First-principles data

* monoclinic ZrSnS3Se (Cm): PBE0 computed widest gap near the Fermi level 1.536 eV, computed gap between filled and empty levels 1.536 eV